{"compound": "α-cristobalite SiO2(101) with 4.9 single silanols per nm²", "system": "band of the bend of OH bonded to Si (mixed with the Si-O stretch of O bonded to Hf and Si; one mode per cell) at the reacting site after the step O-Hf(OMe)3* → O-HfH(OMe)2* + H2C=O (earlier: Hf(OMe)4 monomer binds at O-H and loses OMe as MeOH), 1.6 nm² cell", "method": "r2SCAN+rVV10", "remark": "such values missed their lab check in r2SCAN+rVV10; the product may have lower forms", "vibrational frequency in the harmonic approximation [cm⁻¹]": 1028}
{"compound": "AlN in the flat-layer P6_3/mmc-type hexagonal structure (planarity imposed), with Mg on 16.7% and Si on 16.7% of cation sites", "system": "εxx = εyy = -3% referred to the wurtzite phase's (0001) plane, one SQS realization, Al32Mg8Si8N48", "method": "r2SCAN+rVV10", "mean Bader charge on Al atoms [e]": 2.51, "mean Bader charge on Mg atoms [e]": 1.69, "mean Bader charge on Si atoms [e]": 3.17, "mean Bader charge on N atoms [e]": -2.48}
{"compound": "AlN", "system": "complex of a Zn atom occupying an Al lattice site and a Zn atom occupying an Al lattice site (ZnAl–ZnAl), charge +1, spin 3/2, about Cs symmetry, nucleus: Al with 4 N at 1.87 to 1.91 Å, 1.91 Å from the atom with the most spin, mean of 2 alike, the lower in isotropic coupling's size of 2 such", "method": "PBEsol on HSE06 geometries", "²⁷Al nuclear quadrupole coupling constant (NQCC) [MHz]": 4.06, "∫(ρ↑ − ρ↓) dV over the atom's Voronoi cell [electrons]": 0.001}
{"compound": "a-InGaZnO (In:Ga:Zn = 2:3:1)", "system": "O atom (bonded to 2 Ga and 1 Zn; 2.88 Å from the defect) at an O vacancy holding two H (charge 0; as two H on metals; the missing O was bonded to 1 In and 2 Ga; nearest metals In at 1.9 Å, Ga at 2.0 Å, Ga at 2.5 Å, Ga at 3.2 Å and Ga at 3.6 Å)", "method": "DFT-r2SCAN", "remark": "such values missed their lab check; a learned potential made the glass; includes a lasting rearrangement of the glass", "¹⁷O C_Q [MHz]": 5.18, "η (EFG)": 0.39}
{"compound": "polar orthorhombic (Pca21) Hf0.75Zr0.25O2 with Si on 6.25% of the cation sites", "system": "stress-free, one quasi-random Hf23Zr7Si2O64 cell", "method": "r2SCAN+rVV10", "ρ [g/cm3]": 9.113, "effective frequency of the polar phonons [cm⁻¹]": 290}
{"compound": "a-InGaZnO (In:Ga:Zn = 5:1:6)", "system": "O atom (bonded to 1 In and 3 Zn at 1.96 to 2.25 Å), non-defective cell, melt-quench realization 5", "method": "LAK on r2SCAN geometries", "remark": "such values missed their lab check; a learned potential made the glass", "¹⁷O C_Q [MHz]": -2.71}
{"compound": "nitrogen substituting for silicon with added hydrogen close to the interface between HfO2 and Si(001)", "system": "interface 1 (HfO2 on the upper Si(001) face), 1.8 Å into the Si", "method": "TASK", "remark": "one site in one model; one charge is only metastable; the passivant doesn't stay bonded at the defect; includes a wider rearrangement of the stack; the same calculation in HSE06 missed its lab check", "Et − Ev (+2/+1), Si [eV]": -0.17}
{"compound": "AlCl on Al/Cu-terminated θ-CuAl2(101)", "method": "rev-vdW-DF2", "smallest bond length between Al of the adsorbate and Cu of the surface [Å]": 2.52, "shortest aluminum-aluminum bond from adsorbate to surface [Å]": 2.74, "Al-Cl bond length of the adsorbed species [Å]": 2.14}
{"compound": "Hf0.25Zr0.75O2:Ga (Pca2₁, 12.5% cation-site substitution, 3.12% of O sites vacant for charge balance)", "system": "fully relaxed Zr21Hf7Ga4O62 supercell, one special quasi-random structure", "method": "DFT-HSE06", "remark": "not checked against measurements; the polar phase is strongly distorted; uncertain, as one strain is very soft", "polycrystalline bulk modulus in the Hill approximation [GPa]": 178, "Hill-averaged shear modulus [GPa]": 78}
{"compound": "perovskite BaZrO3 supercell of 8 formula units with 1 Ba removed and 2 H added interstitially", "system": "lowest-energy arrangement found, fully relaxed cell, space group Pmm2, pseudocubic a ≤ b ≤ c", "method": "PBEsol on r2SCAN+rVV10 geometries", "remark": "not checked against measurements", "mean Born effective charge Z*aa of Ba [e]": 2.64, "average Born effective charge of Ba along the b axis [e]": 2.72, "average dynamical effective charge of barium in the c direction [e]": 2.75, "mean Born effective charge Z*aa of Zr [e]": 6.19, "average Born effective charge of Zr along the b axis [e]": 6.16, "average dynamical effective charge of zirconium in the c direction [e]": 5.55}
{"compound": "indium gallium oxide (amorphous, 1 In per 1 Ga)", "system": "In atom (with a share of the trapped electrons; neighbours O at 2.20, 2.27, 2.37 and 2.40 Å; nearest metal Ga at 3.19 Å; 1.95 Å from the defect) at an O vacancy (charge 0; the missing O was bonded to 2 In and 2 Ga; nearest metals In at 2.0 Å, Ga at 2.0 Å, Ga at 2.4 Å, In at 2.9 Å and In at 3.4 Å)", "method": "LAK on r2SCAN geometries", "remark": "such values missed their lab check, which had only other elements; a learned potential made the glass", "¹¹⁵In NQCC (C_Q) [MHz]": 165, "η (EFG)": 0.64}
{"compound": "Tl-substituted 3C-SiC (F-43m) at a doping level of 1.5×10²¹ atoms/cm³ (3.12% of C lattice positions)", "system": "neutral dopants arranged periodically, fixed undoped r2SCAN cell, without spin-orbit interaction", "method": "HSE06 on r2SCAN geometries", "remark": "not checked against measurements", "theoretical mean energy of the second-lowest minority-spin Tl p level in the gap (above the valence band edge) [eV]": 2.33, "theoretical bottom of the second-lowest minority-spin Tl p level in the gap (above the valence band edge) [eV]": 2.33, "theoretical top of the second-lowest minority-spin Tl p level in the gap (above the valence band edge) [eV]": 2.33, "filling of the second-lowest minority-spin Tl p level in the gap [%]": 50, "share on Tl of the second-lowest minority-spin Tl p level in the gap [%]": 31}
{"compound": "pristine Ni(100) surface", "system": "etch step CH3Cl(g) → CH3 (on 2 Ni) + Cl (on 4 Ni) (CH3Cl breaking its C-Cl bond), 0.96 nm² surface cell", "method": "r2SCAN+rVV10", "remark": "not checked against measurements", "adsorption energy of the reactant in the initial state, negative when bound [eV]": -0.82, "reaction energy referenced to the separated reactants [eV]": -2.77}
{"compound": "4H-SiC(0001), with one H on each top Si atom", "system": "etch step (*C)2SiF2 + HF(g) + H2O(g) → (*C)SiF3 + *CH + H2O(g) (HF breaking the Si-C back bond, with H2O as the proton's relay; once the site has reacted with 1 HF), 0.98 nm² cell", "method": "rev-vdW-DF2//r2SCAN+rVV10", "remark": "not checked against measurements; on the hexagonally stacked one of this polytype's two terraces; other bonds change too", "net energy change from isolated reactants to isolated products [eV]": -0.56, "energy change on forming the adsorbed products from the separated reactants [eV]": -0.69}
{"compound": "AlTiN2", "space_group": "I41/amd, tetragonal", "system": "P at a vacancy trap on the Al sublattice, P-N coordination number 3, one Ti leaves its site to form the antisite Ti_Al, incl. vacancy formation, μ_P from P2(g), μ_Al from the pure element", "method": "r2SCAN+rVV10 on rescaled r2SCAN geometries", "remark": "not checked against measurements", "heat of solution without zero-point correction [eV]": 3.86, "dissolution energy with r2SCAN zero-point correction [eV]": 3.91}
{"compound": "the gas-phase ion-pair formation e⁻ + MoCl(NCMe)2 → Mo(NCMe)2⁺ (rearranged) + Cl⁻ + e⁻", "system": "NCMe: acetonitrile", "method": "CCSD(T)//ωB97X-D3(BJ)", "remark": "not checked against measurements; some of this molecule's thresholds have a large triples correction", "thermodynamic threshold energy at 0 K [eV]": 6.45}
{"compound": "the gas-phase reaction NiCl2(NH2Me) → NiCl2 + MeNH2", "method": "CCSD(T)//PBE0-D3(BJ)", "remark": "the program warned about an electronic state", "enthalpy of bond dissociation at 298 K [kJ/mol]": 137.7}
{"compound": "bare tetragonal SrTiO3(001), SrO-ended", "system": "ordered monolayer of the phosphonic acid C12H27O3P (R-PO(OH)2 → RPO3H* + H*, R = dodecyl, H* on a surface anion), 2.2 molecules per nm², 2 per cell", "method": "rev-vdW-DF2", "remark": "this kind of calculation missed its lab check; such changes were mostly too negative; protons moved, so the layer isn't quite the equation's product; includes a rearrangement of the surface", "ΔWF upon coating (vacuum-level offset, band bending not included) [eV]": 1.89}
{"compound": "Al3Ru2", "space_group": "I4/mmm, tetragonal", "system": "vacancy-assisted Sb migration, Sb on an Ru site next to an Ru vacancy, the lowest-energy complex having Sb shifted to Al's site, μ limits set by elemental references or spontaneous vacancies, other phases excluded", "method": "PBEsol on r2SCAN geometries", "remark": "the same calculation in r2SCAN missed its lab check; an upper bound; diffusion in real samples may be far faster", "diffusion activation energy at the equilibrium vacancy concentration under Ru-rich conditions [eV]": 5.41, "diffusion activation energy at the equilibrium vacancy concentration under Al-rich conditions [eV]": 3.73}
{"compound": "first transition state in the aqueous cleavage of the Si-N bond of Si(OPO(OH)2)(OH)2-NHSiH3 (a cluster model of nitride in phosphoric acid) by HF2⁻ with NH4⁺", "system": "3 further explicit waters, etchant at 1 mol/L, its parts already together, associative path; at this point: Si-F forms and H transfer", "method": "B3LYP-D4/C-PCM", "Si-N bond distance (bond to the leaving group) [Å]": 1.855, "imaginary frequency magnitude [cm⁻¹]": 160, "interatomic distance r(Si-F) for the developing bond [Å]": 2.392, "angle between the incoming and leaving groups at the reaction center [°]": 173}
{"compound": "elementary step CH3CCH* → CH3CC* + H* on NiAl(110) (Al/Ni termination, Al(CH3) precoverage 5.3 nm⁻²)", "system": "surface cell area 0.94 nm²", "method": "harmonic transition-state theory on rev-vdW-DF2", "remark": "this method missed its lab check on clean surfaces' barriers; the layer rearranges into a higher form than its reference, and a lower one may exist; any barrier to entering the layer is left out", "log10 γ (reaction probability per gas-phase collision with the surface, no blocking by the layer, 300 °C)": -2.1}
{"compound": "gas-phase ion-pair formation e⁻ + ZnH(NMe2) → ZnH⁻ + NMe2⁺ (rearranged) + e⁻", "method": "ωB97M-V//ωB97X-D3(BJ)", "remark": "not checked against measurements", "thermodynamic threshold energy at 0 K [eV]": 7.88}
{"compound": "Ru", "space_group": "P63/mmc", "system": "ordered alloy with P on 1 of 16 Ru sites, neutral Ru15P cell of symmetry Pm, in tension along [0001], other stresses relaxed", "method": "DFT-r2SCAN", "remark": "run without spin, though a magnetic state lies lower at the highest stress; the cell distorts with no load, and only one orientation of that was followed", "separation of the neighboring ruthenium atoms pulled apart most under tensile loading to 10% strain [Å]": 3.094, "separation of the neighboring ruthenium atoms pulled apart most under tensile loading to 10.6% strain [Å]": 3.120, "separation of the neighboring ruthenium atoms pulled apart most under tensile loading to 11.2% strain [Å]": 3.146, "separation of the neighboring ruthenium atoms pulled apart most under tensile loading to 12.5% strain [Å]": 3.194}
{"compound": "Pb on 1L 1T-HfS2 (one adsorbed atom)", "method": "DFT-PBEsol", "remark": "the same calculation in r2SCAN+rVV10 missed its lab check on barriers", "activation energy for adatom hopping along the easiest direction [eV]": 0.405}